r²SCAN+rVV10 on rescaled r²SCAN geometries run on RhSi (Pnma, #62), migration of the sulfur interstitial, S kicks out Si and takes its lattice site en route (remark: not checked against measurements) finished: diffusion barrier along [010] without ZPE correction = 1.36 eV, migration energy E_m along [010] including r2SCAN ZPE = 1.32 eV
r2SCAN run on zinc blende Al₀.₆₇Sc₀.₃₃N co-doped with 8.33% Zn and 8.33% Si on the cation sites, fully relaxed Al₂₄Sc₁₆Si₄Zn₄N₄₈ supercell, one special quasi-random structure (remark: not checked against measurements) finished: ΔE vs. wurtzite (B4) = 72.2 meV per formula unit
DD-r²SCAN run on diamond cubic Si, (Pt_{Si}–S_{Si}) defect complex, total magnetic moment 1 μB for q = +1 and 2 μB for q = 0 (remark: the spin is unsure) finished: generalised configuration coordinate offset ΔQ between the +1 and 0 charge states = 1.46 amu^½ Å, largest atom displacement on changing charge state, +1/0 = 0.09 angstrom
HSE06 on r²SCAN geometries run on SiGe (F-43m) with Mg on 6.25% of the Si sites (1.5×10²¹ cm⁻³), ordered alloy, periodic array of neutral dopants, at the undoped r2SCAN lattice, no spin-orbit coupling (remark: not checked against measurements; its carriers are neither clearly free nor bound) finished: energy of the L valley above the CBM (undoped) = 0.426 eV
HSE06 ΔSCF on r²SCAN geometries run on amorphous InGaO_x (In/Ga = 2/1), O atom (of a hydroxyl; neighbours In at 2.03 Å (which has 4 O), In at 2.17 Å (6 O); H at 0.969 Å; 0.97 Å from the defect) at interstitial H (charge +1; as a hydroxyl; nearest metals In at 2.4 Å, In at 2.4 Å, In at 3.0 Å, Ga at 3.1 Å and Ga at 3.1 Å) (remark: a learned potential made the glass; without the cell's charged background, about 0.2 eV higher per unit of positive charge) finished: ΔBE(O 1s) relative to the O mean in the defect-free film = 1.16 eV
r²SCAN+rVV10 run on Sr adatom on a free-standing GaS monolayer containing a single top-layer S vacancy, adsorbed from above (remark: this method missed its lab check) finished: height above the mid-plane of the sheet = 3.74 angstrom
r2SCAN run on amorphous phase of In-Ga-Zn-O with 1:1:2 cation stoichiometry, Ga atom (bonded to 4 O at 1.82 to 1.90 Å), quenched sample no. 7, free of defects (remark: such values missed their lab check; a learned potential made the glass; the sign means little, as η is near 1) finished: ⁷¹Ga quadrupolar coupling constant C_Q = -10.6 MHz, η (EFG) = 0.99
r²SCAN on HSE06 geometries run on alpha-Al₂O₃, Be_{Al}, charge 0, spin 1/2, about C1 symmetry, nucleus: O with 3 Al at 1.87 to 2.00 Å, with the most spin (remark: in a test radical the isotropic part was over 25% off the all-electron value) finished: isotropic ¹⁷O HFCC = -88.5 MHz, A_dip(¹⁷O) (A∥ = A_iso + 2A_dip) = -106 MHz
r²SCAN+rVV10 run on perovskite BaTiO3 with 4 Sr for Ba and 4 Zr for Ti in 8 formula units, one quasi-random cell, stress-free, space group P1, pseudocubic axes a ≤ b ≤ c (remark: not checked against measurements; the cell is polar, so this may be a frozen ferroelectric's response; includes local shifts around the defects) finished: ionic dipole moment per unit volume from formal charges = 13.0 μC cm⁻²
r2SCAN run on Ag interstitial in a-Zn₂SiO₄, q = -1, ensemble mean over amorphous models, lowest-energy site in each (remark: this method missed its lab check; a learned potential made the glass) finished: distance between Ag and the closest atom = 2.25 angstrom
RPBE on rescaled r²SCAN geometries run on TiSi₂ (Cmcm, #63), isolated 0.8 nm thick (110) slab, atomic layers: 14, termination: Si on both faces, as-cut spacing to next Si layer: 0.40 Å, temperature: 300 K, transport direction: [11̄0] (remark: not checked against measurements) finished: ballistic Landauer conductance per unit width at μ − E_F = -0.2 eV = 3.07 G₀/nm, ballistic Landauer conductance per unit width at μ − E_F = -0.1 eV = 3.40 G₀/nm, ballistic Landauer conductance per unit width at μ − E_F = +0.1 eV = 3.06 G₀/nm, ballistic Landauer conductance per unit width at μ − E_F = +0.2 eV = 2.33 G₀/nm
optB88-vdW//rev-vdW-DF2 run on SiH3CH3 adsorbed on Si-terminated IrSi(011) (axes b < a < c) precovered with 4.4 PF3 per nm², lateral cell area: 1.57 nm² (remark: the same calculation in rev-vdW-DF2 missed its lab check on clean surfaces; it may split as it lands) finished: change in adsorption energy relative to the clean surface (positive = weaker binding) = 0.02 eV
HSE06 run on wurtzite GaN, (As_{N}–V_{N}) defect complex, spin magnetic moments of 0 and 1 μB in charge states +3 and +2, respectively, metastable in charge state +2 (remark: one charge is never the lowest (negative U); such values missed their lab check) finished: 0 K emission peak width (FWHM) for capture of a CBM electron by the +3 charge state = 0.39 eV
TASK on r²SCAN geometries run on Ta-substituted ZnO (P63mc, Zn-site dopant fraction 1.39%, dopant density 5.9×10²⁰ cm⁻³), periodic doping, neutral charge state, lattice vectors held at pristine r2SCAN values, 3m symmetry at the dopant, SOC off (remark: the same calculation in HSE06 missed its lab check; another form is close in energy, and other methods may prefer it) finished: calculated E_g(doped) − E_g(undoped), taken between host-like band edges = 0.378 eV
r2SCAN run on NiSi2 (Fm-3m), Na on Ni's site, rich limits set by the pure elements or spontaneous vacancies, ignoring other compounds (remark: not checked against measurements) finished: Na impurity formation energy in the Ni-rich limit, referenced to bulk Na = 5.69 eV, Na impurity formation energy in the Si-rich limit, referenced to bulk Na = 5.35 eV
optB88-vdW//rev-vdW-DF2 run on I transfer from adsorbed SiHI₃ to the Mo/Si-terminated tetragonal MoSi₂(110) surface to give SiHI₂* and I* (remark: not checked against measurements) finished: ΔE of reaction with adsorbates at infinite separation = -0.57 eV
transition-state theory on r²SCAN+rVV10 run on isolated Ga adatom on single-layer WS₂ (remark: this method missed its lab check on barriers; only a scale, as the barrier is under 3 kT) finished: per-path rate constant for hopping in the lowest-barrier direction at 250 °C = 1.2e+11 s⁻¹, per-path rate constant for hopping in the lowest-barrier direction at 400 °C = 2.2e+11 s⁻¹
r2SCAN run on a-InGaZnO₄ (cooling rate 3 K/ps), O atom (bonded to 2 In, 1 Ga and 1 Zn; 2.73 Å from the defect) at interstitial H (charge +1; as a hydroxyl; nearest metals Zn at 2.3 Å, Zn at 2.4 Å, Zn at 2.5 Å, Ga at 2.6 Å and In at 2.9 Å) (remark: such values missed their lab check; a learned potential made the glass; includes a lasting rearrangement of the glass) finished: ¹⁷O C_Q = 3.16 MHz, η (EFG) = 0.85
RPBE run on F diffusion along the coincidence interface of Mo(110) with Ti-terminated TiN(111), matched at 14:13 surface cells, rotated by 0.8°, TiN strained by 0.2% and -2.7% (remark: the same calculation in r2SCAN missed its lab check; an idealized interface) finished: segregation energy referenced to the solute's lowest-energy site in bulk Mo (negative values favor segregation) = -2.57 eV
r2SCAN run on amorphous phase of In-Ga-Zn-O with 1:4:1 cation stoichiometry, Ga atom (bonded to 4 O; 2.47 Å from the defect) at interstitial H (charge -1; as H on metal; nearest metals Ga at 1.6 Å, Ga at 1.6 Å, Ga at 2.5 Å, Ga at 3.1 Å and Ga at 3.3 Å) (remark: not checked against measurements; a learned potential made the glass; usually not the lowest form at this charge; includes a lasting rearrangement of the glass; without the cell's charged background, about 0.2 eV higher per unit of positive charge; with the core hole its sign may differ) finished: initial-state Ga 1s core-level shift (CLS) from the mean Ga binding energy in the defect-free film = -0.06 eV, Ga 1s binding energy shift without final-state effects, relative to the same atom in the absence of the defect = -0.03 eV
rev-vdW-DF2 run on OH adsorbed on the (111) surface of Ir precovered with 2.5 Me-amd per nm², 1.61 nm² cell, Me-amd: N,N'-dimethylacetamidinate (remark: this method missed its lab check on clean surfaces; the clean surface's cell may differ in width) finished: change in adsorption energy relative to the clean surface (positive = weaker binding) = -0.03 eV
rev-vdW-DF2 run on CH₃OH(ads) → CH₂OH(ads) + H(ads) on Mo(321) at a CO precoverage of 9.0 nm⁻², lateral cell area: 1.11 nm² (remark: this method missed its lab check on clean surfaces' barriers; the layer has a lower arrangement that the search missed; the search may have missed a lower arrangement of the layer; any barrier to entering the layer is left out) finished: transition-state level on the energy profile, with the gas-phase reactant as zero = 0.00 eV
r²SCAN on HSE06 geometries run on wurtzite AlN, (Ca_{Al}–Zr_{Al}) defect complex, charge +1, spin 1/2, about C1 symmetry, nucleus: N with 3 Al at 1.90 to 1.94 Å and 1 Ca at 2.19 Å, with the most spin finished: quadrupolar coupling constant C_Q for nitrogen-14 = 4.42 MHz, Voronoi atomic spin population ρ = 0.681 electrons
RPBE on rescaled PBEsol geometries run on Ni (Fm3̄m, #225), isolated 0.69 nm thick (100) slab, 4-atomic-layer-thick film (remark: not checked against measurements) finished: excess energy with respect to bulk at 0 K = 0.386 eV/atom, effective surface energy γ_eff at 0 K (excess energy per nominal area) = 1.96 J/m^2
HSE06 on r²SCAN geometries run on amorphous GaZnO_x (Ga/Zn = 1/1), O atom (bonded to 2 Ga and 2 Zn at 1.92 to 2.14 Å) (the lower in coupling of 2 such), quenched sample no. 4, free of defects (remark: such values missed their lab check; a learned potential made the glass) finished: ¹⁷O C_Q = 1.70 MHz
r²SCAN+rVV10 run on HfAl₂O₅ glass, one Ar atom, at one cell's bottleneck, in a ring of 4 Al, 1 Hf and 5 O atoms, centred 1.89 Å from the nearest atom of the undisturbed glass, closest contact Ar to Al 2.35 Å, at the transition state (remark: a learned potential made the glass; bonds of the glass change; one of the path's saddles is unconfirmed, so the barrier may be too low) finished: ω_harm of the guest (highest mode, fixed host) = 350 cm^-1, 2nd highest harmonic vibrational wavenumber of the guest in the rigid glass = 270 cm^-1
r2SCAN run on CdTe (F-43m) with In replacing 1.56% of the Cd atoms (2.3×10²⁰ cm⁻³), neutral dopants in a periodic supercell, lattice constants fixed at the undoped r2SCAN+rVV10 values, without SOC (remark: not checked against measurements) finished: Fermi energy measured from the bottom of the conduction band in the dopant-free host with as many added electrons and a uniform neutralizing background = 0.779 eV
DD-RSH-CAM run on ordered AlSb₀.₇₅As₀.₂₅ (P4̄3m, #215), B_{Sb}, chemically ordered alloy (remark: a further charge may be stable) finished: upper limit of the stable charge-state range = 0.00 e, lower end of the stable charge-state range = -2 e
BEEF-vdW on rescaled rev-vdW-DF2 geometries run on inward diffusion of P at the Sc-terminated ScSi(010) surface, axes c < a < b, 1.7 P atoms/nm², from its most stable site on the surface to that 2.15 to 4.3 Å deep (remark: not checked against measurements; run without spin, though it may be magnetic; the saddle leads to a state with a displaced host atom) finished: energy barrier for the entire pathway, neglecting zero-point vibrational energy = 3.91 eV
DD-r²SCAN run on monoclinic ZrO₂, Au_{Zr}, spin magnetic moments of 1 and 0 μB in charge states -2 and -3, respectively, metastable in charge state -3 (remark: such values missed their lab check) finished: vertical emission energy for radiative capture of an electron by the defect in charge state -2 = 0.58 eV, vertical photoionization energy for electron emission from charge state -3 = 3.46 eV
HSE06 on r²SCAN+rVV10 geometries run on Pca2₁ ZrO₂ with 6.25% Tm on cation sites, compensated by vacancies on 1.56% of O sites, zero external stress, single Zr₃₀Tm₂O₆₃ SQS cell, lowest-lying free (unconstrained) switching path found, 32-f.u. cell (remark: 4f levels left out) finished: calculated band gap (at the transition state) = 5.28 eV
transition-state theory with Eckart tunneling on ωB97M-V//ωB97X-D3(BJ) run on gas-phase addition reaction of MoOCl₄ with HCOOH giving Mo(HCOO)(OH)Cl₄ (remark: not checked against measurements; may be far slower at low pressure) finished: common logarithm of the high-pressure limiting rate coefficient in cm³ molecule⁻¹ s⁻¹ at 100 °C = -29.9, common logarithm of the high-pressure limiting rate coefficient in cm³ molecule⁻¹ s⁻¹ at 200 °C = -26.6, common logarithm of the high-pressure limiting rate coefficient in cm³ molecule⁻¹ s⁻¹ at 300 °C = -24.5, common logarithm of the high-pressure limiting rate coefficient in cm³ molecule⁻¹ s⁻¹ at 400 °C = -22.9